Calculated properties

Crystal	System	Method	Remark	Result
initially bare α-quartz SiO2(0001), closed by siloxane bridges, after adsorbing 3.5 HBr per nm²	1.44 nm² cell	r2SCAN+rVV10	a rebuilt layer, which a real surface needn't reach	average Bader charge on added Br atoms coordinated to 1 Si -0.73 e; mean Br-Si bond length for added Br bonded to 1 Si 2.206 angstrom
initially bare β-Si3N4(10-10), after adsorbing 6.8 HF per nm²	1.32 nm² cell	r2SCAN+rVV10	a rebuilt layer, which a real surface needn't reach	average Bader charge on added F atoms coordinated to 1 Si -0.88 e; mean F-Si bond length for added F bonded to 1 Si 1.590 angstrom
amorphous HfO₂ surface with a starting OH density of 6.7 nm⁻², of which 3.3 nm⁻² has been replaced by fluorine	cell area 1.20 nm²	r2SCAN+rVV10	a rebuilt layer, which a real surface needn't reach; one patch of a glass that a learned potential made	average Bader charge on added F atoms coordinated to 1 Hf -0.74 e; mean F-Hf bond length for added F bonded to 1 Hf 1.946 angstrom
H-terminated Si(110) (one H per top Si atom) with 1.6 H per nm² additionally adsorbed	cell area 1.25 nm²	r2SCAN+rVV10	a rebuilt layer, which a real surface needn't reach	average Bader charge on added H atoms coordinated to 1 Si -0.68 e; mean H-Si bond length for added H bonded to 1 Si 1.493 angstrom